| Formula | Symmetry | Case | Functional | Remark | Effective mass of electrons [m0] |
|---|---|---|---|---|---|
| monoclinic SnSiGe4C6 | Cm, no. 8 | - | SCAN | - | 0.32 |
| Si2GeO6 | C2 | - | rSCAN | - | 0.52 |
| orthorhombic Zn3CdS3Se | Amm2, no. 38 | - | RPBE | - | 0.15 |
| ScInAl2N4 | Pm | - | DFT (PBE) | - | 0.25 |
| MoSSe | P63mc | - | optB88-vdW | - | 0.55 |
| Sn2GeSe6 | P-31m | sheet, 1 layer | DFT (PBE) | - | 0.31 |
| monoclinic Sc2AlInN4 | Cm, no. 8 | - | r²SCAN+D3(BJ) | - | 0.53 |
| rhombohedral Ag3NbTeS3 | R3m, no. 160 | - | DFT (PBEsol) | - | 1.26 |
| monoclinic In6P4SbAs | Cm, no. 8 | - | mBJ | - | 0.08 |
| orthorhombic CrOCl | Pmmn, no. 59 | 2D form, 2 layers thick | rev-vdW-DF2 | - | 0.98 |
| rhombohedral Pb2SeTe | R-3m, no. 166 | - | DFT (PBEsol) | - | 0.12 |
| orthorhombic Sn9Pb3O16 | C222, no. 21 | - | DFT (PBE) | - | 0.26 |
| rhombohedral PbSnI6 | R3, no. 146 | - | r²SCAN+rVV10 | - | 0.82 |
| rhombohedral ScInN2 | R-3m, no. 166 | - | r²SCAN+D3(BJ) | - | 0.73 |
| tetragonal In4AlP5 | I-4, no. 82 | - | PBE+D3(BJ) | - | 0.07 |
| tetragonal K2MgCrF6 | I4/mmm, no. 139 | - | DFT-LDA | - | 2.58 |
| tetragonal Ba4HfTiZr2O12 | I4/mmm, no. 139 | - | DFT (PBEsol) | doubtful | 0.70 |
| Sb2SeSI2 | Pmc21 | - | PBE+D3(BJ) | - | 0.31 |
| orthorhombic Pb2LaNbS2O4 | Pmm2, no. 25 | - | DFT (PBE) | - | 0.43 |
| hexagonal MoTe2 | - | - | r2SCAN meta-GGA | - | 0.52 |
| orthorhombic Sc3In2N5 | Immm, no. 71 | - | DFT (PBEsol) | doubtful | 0.47 |
| RbK2AuO | P4/mmm | - | PW91 | doubtful | 0.37 |
| rock-salt LiCl | Fm-3m, no. 225 | - | DFT (PBEsol) | - | 0.46 |
| trigonal WSSe | P-3m1, no. 164 | - | DFT (PBEsol) | - | 0.49 |